DFT results

When the reaction Si3H8* → SiH3SiH2* + SiH3* on Ru/Si-terminated CsCl-type RuSi(110) precovered with 3.1 PF3 per nm² (lateral cell area: 0.97 nm²) is calculated with RPBE//rev-vdW-DF2 (remark: the saddle has no imaginary mode on a rigid slab; the barrier may be too low, as DFT didn't follow the whole path), the transition-state energy referenced to the vapour-phase reactant is 0.72 eV and the change in transition-state energy from the clean surface, with both energies relative to the gas is 1.95 eV.
We ran r2SCAN+rVV10//rev-vdW-DF2 on the reaction HI* → H* + I* on Ru(0001) precovered with 1.9 (EtCp) per nm² (lateral cell area: 1.59 nm²) (remark: the same calculation in rev-vdW-DF2 missed its lab check on clean surfaces' barriers; any barrier to entering the layer is left out) and found that its transition-state energy referenced to the vapour-phase reactant is -0.67 eV.
When the reaction SiH3Cl* → SiH3* + Cl* on Si-terminated NbSi2(10-12) precovered with 7.8 CH3 per nm² (1.53 nm² cell) is calculated with r2SCAN+rVV10//rev-vdW-DF2 (remark: the same calculation in rev-vdW-DF2 missed its lab check on clean surfaces' barriers; the barrier may be too high, as the path starts above the reactants' lowest state; the surface itself rearranges; the layer rearranges into a higher form than its reference, and a lower one may exist; may include a further rebuilding of the surface; the barrier may be too low, as DFT didn't follow the whole path), the transition-state energy referenced to the vapour-phase reactant is 0.49 eV and the change in transition-state energy from the clean surface, with both energies relative to the gas is 1.29 eV.
We ran RPBE//rev-vdW-DF2 on the surface reaction N₂H₄(ads) → NH₂NH(ads) + H(ads) on Ir(211) precovered with 1.6 ethylcyclopentadienyl groups per nm² (lateral cell area: 1.82 nm²) (remark: any barrier to entering the layer is left out) and found that its transition-state energy referenced to the vapour-phase reactant is -0.05 eV.
We ran optB88-vdW//rev-vdW-DF2 on N2H4(ads) → 2 NH2(ads) on Rh(211) with 5.6 preadsorbed Cl atoms per nm² (1.07 nm² of surface per periodic cell) (remark: the same calculation in rev-vdW-DF2 missed its lab check on clean surfaces' barriers; any barrier to entering the layer is left out) and found that its transition-state energy referenced to the vapour-phase reactant is -1.14 eV.
When the elementary step CoCl₂* → CoCl* + Cl* over Al/Co-terminated CoAl(110) with 14.3 Al adatoms per nm² (lateral cell area: 0.91 nm²) is calculated with RPBE//rev-vdW-DF2, the transition-state energy referenced to the vapour-phase reactant is -3.39 eV.
When the formation of 2 SiH₃* from Si₂H₆* on Mo(321) at a precoverage of 3.6 N(CH₃)₂ nm⁻² (lateral cell area: 1.11 nm²) is calculated with r2SCAN+rVV10//rev-vdW-DF2 (remark: the same calculation in rev-vdW-DF2 missed its lab check on clean surfaces' barriers; the layer rearranges into a higher form than its reference, and a lower one may exist; getting through the layer probably has a higher barrier; only an estimate, as no saddle converged; the top lies below the separated reactants or products), the transition-state energy referenced to the vapour-phase reactant is -0.60 eV.
When the reaction SiCl2* → SiCl* + Cl* on Si-terminated Mo3Si(110) precovered with 11.8 O per nm² (1.35 nm² cell) is calculated with r2SCAN+rVV10//rev-vdW-DF2 (remark: the same calculation in rev-vdW-DF2 missed its lab check on clean surfaces' barriers; the layer has a lower arrangement that the search missed; the saddle has no imaginary mode on a rigid slab; the surface itself rearranges; the layer rearranges into a higher form than its reference, and a lower one may exist; any barrier to entering the layer is left out), the transition-state energy referenced to the vapour-phase reactant is -1.76 eV.